Zr₂VC in P6₃/mmc, no. 194, (11-20)-oriented surface, 6.4 Å film
functional: r²SCAN+D3(BJ)-ATM
remark: doubtful
work function Φ: 3.16 eV

MgAgAs-type TiPtGe, point defect Mg_Pt, 1 in 8
functional: r2SCAN meta-GGA
cell parameter a: 5.989 angstrom
average distance from the impurity site to the 8 nearest atoms: 2.662 angstrom
relative variation of the volume per atom: 2.098 %

BaNi₂Ga₂ in I4/mmm, no. 139, (100)-oriented surface, 6.2 Å film
functional: HSE06 hybrid DFT
work function Φ: 3.21 eV

SrCa₇ in Fm-3m, no. 225, point defect K_Sr, 1 in 4
functional: r2SCAN meta-GGA
cell parameter a: 11.29 angstrom
average distance from the impurity site to the 12 nearest atoms: 4.021 angstrom
relative variation of the volume per atom: 0.397 %

MnIn₂SnO₆ in R-3, no. 148, point defect Fᵢ⁰, 30-atom cell
functional: r2SCAN meta-GGA
remark: not the ground state; doubtful: the cells may differ in a second way, such as a distortion that only some of them made, so their differences needn't come from the stated change
maximum host-atom displacement: 1.226 angstrom

TiMoS2Se2 in P3m1
functional: r²SCAN+D3(BJ)
cell parameter a: 3.313 angstrom
c-axis lattice parameter: 12.50 angstrom

Rb₂CaNiF₆ in Fm-3m, no. 225, point defect Ca_Rb⁰, 30-atom cell
functional: DFT (PBEsol)
total spin moment ms of the cell: 5 μ_B
highest spin moment of any atom: 1.581 μ_B

Ti3In in Pmmn
functional: MACE-MPA-0 (machine-learned potential)
average volume per atom: 18.2 Å^3/atom

FeIr₂ in P-3m1, no. 164, (11-20)-oriented surface, 6.7 Å film
functional: MGGAC
density of electronic states g(E) within roughly 0.2 eV on either side of the Fermi level: 0.912 states/eV per atom
spin polarization near the Fermi level: -11.66 %
highest spin moment of any atom: 3.392 μ_B

ScCu₃Ga₂ in P6₃/mmc, no. 194
functional: DFT-LDA
remark: doubtful: it includes the strain energy of another functional's geometry
E_f: -0.35 eV atom⁻¹

Ni₆Zn₂Ge in P-62m, no. 189, point defect Oᵢ⁰, 27-atom cell
functional: r2SCAN meta-GGA
density of electronic states g(E) within roughly 0.4 eV on either side of the Fermi level: 0.781 states/eV per atom

In₇P₃As₄ in Imm2, no. 44, point defect Cuᵢ⁰, 28-atom cell, from the pure elements
functional: PET-OMat-S (machine-learned potential)
energy of formation: 1.11 eV

Hf₂PtS₃Se₃ in Cm, no. 8, ultrathin sheet, 1 layer
functional: HSE06+D3
calculated smallest direct gap: 1.667 eV

MnRuNiAl in F-43m, no. 216, (110)-oriented surface, 6.2 Å film
functional: DFT (PBEsol)
surface formation energy: 2.30 J m⁻²

Pd₈CuIn₂ in C2/m, no. 12
functional: r2SCAN meta-GGA
E_f: -0.34 eV atom⁻¹

Nb₄VMo₃Cr₁₆ in P-43m, no. 215
functional: r2SCAN meta-GGA
D_calc: 8.088 g/cm³
average nearest-neighbour interatomic distance: 2.540 angstrom
cell parameter a: 6.816 angstrom
mean interatomic distance between vanadium and its 16 nearest neighbouring atoms: 2.844 angstrom
mean interatomic distance between molybdenum and its 16 nearest neighbouring atoms: 2.861 angstrom

InGa₃PAs₃ in R3m, no. 160, (11-20)-oriented surface, 8.1 Å film
functional: SOGGA
VBM depth below vacuum: 4.98 eV

MgZnGa₄O₈ in C2/m, no. 12, point defect Vac_Ga⁰ (4-fold site), 28-atom cell
functional: HSE06 hybrid DFT
remark: doubtful: the result may owe much to the strain of another method's geometry
calculated largest spacing between adjacent energy levels near the Fermi level: 1.312 eV
calculated electronic gap between occupied and empty levels: 0.326 eV
experiment: undoped Zn0.5Mg0.5Ga2O4 (alloy, spinel, Fd-3m): optical gap 4.75 eV (single crystal, 298 K, direct, from α² extrapolation, optical absorption)

LiCl in F-43m, no. 216, (110)-oriented surface, 3.8 Å film
functional: DFT (PBEsol)
surface formation energy: 0.22 J m⁻²

Ga3AlN2P2 in P3m1, Se substituting for N (next to 1 Al and 3 Ga), 1 in 8
functional: WC
remark: doubtful: it includes the strain energy of another functional's geometry
energy of substitution: 0.61 eV

LaRuGe in P4/nmm, no. 129, (100)-oriented surface, 17.2 Å film
functional: HISS
work function Φ: 3.26 eV

Pt₅Al in C2/m, no. 12
functional: EAM (force field)
lowest optical phonon frequency at Γ (imaginary shown as negative): 69.70 cm⁻¹

Ru₂CoAl₂ in I4/mmm, no. 139, (001)-oriented surface, 14.0 Å film
functional: HSE06 hybrid DFT
work function Φ: 3.28 eV

Pd₂Ni₂AgIn₅ in P3m1, no. 156, (11-20)-oriented surface, 8.8 Å film
functional: r2SCAN meta-GGA
work function Φ: 4.48 eV